First-principles data

Si (P63/mmc), interstitial Cu at the I3 (T2) stacking fault on (0001), charge +1
functional: r²SCAN (VASP)
Bader charge of Cu (on the lowest site in or beside the fault): 0.2 e
shortest Cu-Si distance (on the lowest site in or beside the fault): 2.411 Å
Bader charge of Cu (far from the fault): -0.1 e
shortest Cu-Si distance (far from the fault): 2.345 Å

bare (111)-oriented copper surface, surface Cu atom (bonded to 9 Cu, and to Mo of the adsorbate; 0.1 Å below the adsorbate-free surface's top heavy atom) beside reacted MoOCl4 (split into Cl3MoO (on Cu) and Cl (on Cu)), surface coverage 1.14 nm⁻²
functional: r²SCAN on r²SCAN+rVV10 geometries
remark: other products may be lower
Bader charge of Cu (ground state): -0.17 e
Bader charge of Cu (with the core hole, counting its charge): 0.32 e

one Cu atom on substrate-free monolayer 1H-WSe2 with one vacant W site, as adsorbed, incident from above
functional: r²SCAN+rVV10
Bader charge of Cu: 0.49 e
Hirshfeld moment of Cu: 0.27 μB
net spin moment: 1 μB
shortest Cu-Se distance: 2.40 Å
shortest Cu-W distance: 2.95 Å

Cu interstitial in a-ZrO2, q = +1, cell-to-cell mean
functional: DFT (r2SCAN)
remark: a learned potential made the glass
Bader charge of Cu (at the transition state of migration): 0.74 e
net spin moment (at the transition state of migration): 0 μB
distance from Cu to its nearest atom (at the transition state of migration): 1.86 Å
strain energy of the glass (at the transition state of migration): 1.53 eV

cubic Cu2O (Pn-3m, #224), substitutional magnesium on the copper site, charge +1, atom: Cu with 2 O at 1.86 Å and 1 Cu at 2.32 Å, 5.1 Å from the defect
functional: DFT (r2SCAN)
Bader charge of Cu (ground state): 0.58 e
change in the Bader charge of Cu (from the perfect crystal): 0.03 e

Cu interstitial in a-Ta3N5, total cell charge +1, mean over cells of the lowest-energy site
functional: DFT (r2SCAN)
remark: a learned potential made the glass
Bader charge of Cu: 0.66 e
net spin moment: 0 μB

hexagonal MoC (P-6m2, #187), vacancy-assisted copper migration, substituting for Mo, as a complex with a vacant Mo site
functional: DFT (r2SCAN)
Bader charge of Cu (at the transition state): 0.54 e
magnetic moment of Cu (at the transition state): 0.0 μB
relaxation volume (at the transition state): -0.4 Å³
shortest Cu-C distance (at the transition state): 2.25 Å
shortest Cu-Mo distance (at the transition state): 2.78 Å

an extra Cu atom in amorphous InGaZnO4, charge +2, mean over cells' lowest sites
functional: DFT (r2SCAN)
remark: a learned potential made the glass
Bader charge of Cu: 1.14 e
net spin moment: 1 μB

Cu interstitial in a-W39Si23N38, relaxed from the largest voids, site-averaged
functional: DFT (r2SCAN)
remark: a learned potential made the glass
Bader charge of Cu (at rest): 0.28 e
Bader volume of Cu (at rest): 13.1 Å³
magnetic moment of Cu (at rest): 0.0 μB
distance from Cu to its nearest atom (at rest): 2.02 Å

W (Im-3m), Cu migration by the vacancy mechanism, on W's site, paired with a vacancy of W
functional: DFT (r2SCAN)
Bader charge of Cu (at the transition state): -0.31 e
magnetic moment of Cu (at the transition state): 0.0 μB
relaxation volume (at the transition state): -8.1 Å³
shortest Cu-W distance (at the transition state): 2.65 Å

an extra Cu atom in amorphous SiO2 of ordinary density, built by bond switching, charge +1, mean over cells
functional: DFT (r2SCAN)
remark: the glass is a bond-switching model
Bader charge of Cu (at the transition state of migration): 0.77 e
net spin moment (at the transition state of migration): 0 μB
distance from Cu to its nearest atom (at the transition state of migration): 2.06 Å
strain energy of the glass (at the transition state of migration): 0.48 eV

cubic AlRu (Pm-3m, #221), Cu substituting for Ru at the (112) antiphase boundary, 1/2[11-1] shift, after a sideways translation away from the ideal geometry
functional: DFT (r2SCAN)
Bader charge of Cu (on the site nearest the fault plane): -0.63 e
distance from Cu to its nearest atom (on the site nearest the fault plane): 2.532 Å
Bader charge of Cu (far from the fault): -0.72 e
distance from Cu to its nearest atom (far from the fault): 2.629 Å
relaxation volume (far from the fault): -0.7 Å³

Cu interstitial in a-Ru80P20, relaxed from the largest voids, site-averaged
functional: DFT (r2SCAN)
remark: a learned potential made the glass
Bader charge of Cu (at the easiest hop's saddle): 0.12 e
Bader volume of Cu (at the easiest hop's saddle): 10.5 Å³
magnetic moment of Cu (at the easiest hop's saddle): 0.0 μB
distance from Cu to its nearest atom (at the easiest hop's saddle): 2.26 Å

Cu interstitial in a-GeS2, total cell charge -1, mean over cells of the lowest-energy site
functional: DFT (r2SCAN)
remark: a learned potential made the glass; the guest binds to a flaw of the glass in some cells
Bader charge of Cu: 0.46 e
net spin moment: 0 μB

cubic ZrC (Fm-3m, #225), copper hopping between interstitial positions
functional: DFT (r2SCAN)
Bader charge of Cu (in the lowest state): 0.11 e
magnetic moment of Cu (in the lowest state): 0.0 μB
relaxation volume (in the lowest state): 15.6 Å³
shortest Cu-C distance (in the lowest state): 2.06 Å
shortest Cu-Zr distance (in the lowest state): 2.31 Å

Ta (Im-3m), interstitial Cu
functional: DFT (r2SCAN)
Bader charge of Cu: -1.14 e
magnetic moment of Cu: 0.0 μB
relaxation volume: 18.7 Å³
shortest Cu-Ta distance: 2.25 Å

Cu interstitial in a-Ge2As3Se5, total cell charge +2, mean over cells of the lowest-energy site
functional: DFT (r2SCAN)
remark: a learned potential made the glass; the guest binds to a flaw of the glass in some cells; charge or spin leaves the guest in some cells
Bader charge of Cu: 0.43 e
net spin moment: 1 μB

interstitially incorporated Cu in H-containing amorphous SiBCN (8% H), total cell charge +1, mean over cells of the lowest-energy site
functional: DFT (r2SCAN)
remark: the glass is a bond-switching model; the guest binds to a flaw of the glass in some cells
Bader charge of Cu: 0.48 e
net spin moment: 0 μB

hexagonal Ti3SiC2 (P6_3/mmc, #194), copper hopping between interstitial positions
functional: DFT (r2SCAN)
Bader charge of Cu (at the transition state): -0.88 e
magnetic moment of Cu (at the transition state): 0.0 μB
relaxation volume (at the transition state): 9.6 Å³
shortest Cu-Si distance (at the transition state): 2.16 Å
shortest Cu-Ti distance (at the transition state): 2.44 Å

additional Cu atom in BPSG containing three B and two P atoms for every 14 Si atoms, q = 0, cell-to-cell mean
functional: DFT (r2SCAN)
remark: the glass is a bond-switching model
Bader charge of Cu (at the start of migration): 0.85 e
net spin moment (at the start of migration): 1 μB
distance from Cu to its nearest atom (at the start of migration): 1.89 Å
strain energy of the glass (at the start of migration): 4.17 eV

an extra Cu atom in fluorosilicate glass (SiOF) with 7% F, charge 0, mean over cells
functional: DFT (r2SCAN)
remark: the glass is a bond-switching model
Bader charge of Cu (at the start of migration): 0.11 e
net spin moment (at the start of migration): 1 μB
distance from Cu to its nearest atom (at the start of migration): 2.19 Å
strain energy of the glass (at the start of migration): 0.08 eV

NbC (Fm-3m), Cu migration by the vacancy mechanism, on Nb's site, paired with a vacancy of Nb
functional: DFT (r2SCAN)
Bader charge of Cu (in the lowest state): 0.66 e
magnetic moment of Cu (in the lowest state): 0.0 μB
relaxation volume (in the lowest state): -4.1 Å³
shortest Cu-C distance (in the lowest state): 2.10 Å

Nb (Im-3m), Cu migration by the interstitial mechanism
functional: DFT (r2SCAN)
Bader charge of Cu (in the lowest state): -1.10 e
magnetic moment of Cu (in the lowest state): 0.0 μB
relaxation volume (in the lowest state): 19.3 Å³
shortest Cu-Nb distance (in the lowest state): 2.27 Å

an extra Cu atom in amorphous GeSe, charge +1, mean over cells' lowest sites
functional: DFT (r2SCAN)
remark: a learned potential made the glass
Bader charge of Cu: 0.33 e
net spin moment: 0 μB

Cu interstitial in a-GeO2, q = +1, cell-to-cell mean
functional: DFT (r2SCAN)
remark: a learned potential made the glass
Bader charge of Cu (at the transition state of migration): 0.77 e
net spin moment (at the transition state of migration): 0 μB
distance from Cu to its nearest atom (at the transition state of migration): 1.97 Å
strain energy of the glass (at the transition state of migration): 0.61 eV

Cu interstitial in a-Ti47N33O20, relaxed from the largest voids, site-averaged
functional: DFT (r2SCAN)
remark: a learned potential made the glass
Bader charge of Cu (at rest): 0.35 e
Bader volume of Cu (at rest): 12.6 Å³
magnetic moment of Cu (at rest): 0.0 μB
distance from Cu to its nearest atom (at rest): 1.93 Å

interstitially incorporated Cu in H-containing amorphous SiOCN (11% H), total cell charge +1, mean over cells of the lowest-energy site
functional: DFT (r2SCAN)
remark: the glass is a bond-switching model
Bader charge of Cu: 0.63 e
net spin moment: 0 μB

trigonal V2N (P-31m, #162), vacancy-assisted copper migration, V-site substitutional–vacancy pair, vacancy also on the V site
functional: DFT (r2SCAN)
Bader charge of Cu (in the lowest state): 0.28 e
magnetic moment of Cu (in the lowest state): 0.0 μB
relaxation volume (in the lowest state): -2.8 Å³
shortest Cu-N distance (in the lowest state): 1.95 Å

an extra Cu atom in amorphous HfAl2O5, charge -1, mean over cells' lowest sites
functional: DFT (r2SCAN)
remark: a learned potential made the glass
Bader charge of Cu: -0.35 e
net spin moment: 0 μB

one Cu atom on free-standing graphene with a trivacancy, where it lands
functional: r²SCAN+rVV10
Bader charge of Cu: 0.74 e
Hirshfeld moment of Cu: 0.04 μB
net spin moment: 1 μB
shortest Cu-C distance: 1.82 Å

cubic AlNi (Pm-3m, #221), Cu substituting for Al at the (112) antiphase boundary, 1/2[11-1] translation across the fault plane
functional: DFT (r2SCAN)
Bader charge of Cu (on the site nearest the fault plane): -0.52 e
distance from Cu to its nearest atom (on the site nearest the fault plane): 2.46 Å
Bader charge of Cu (far from the fault): -0.11 e
distance from Cu to its nearest atom (far from the fault): 2.508 Å
relaxation volume (far from the fault): -1.8 Å³

Cu_W in a-W36Si14N50, site-averaged
functional: DFT (r2SCAN)
remark: a learned potential made the glass
Bader charge of Cu: 0.34 e
Bader volume of Cu: 12.2 Å³
magnetic moment of Cu: 0.0 μB
distance from Cu to its nearest atom: 2.02 Å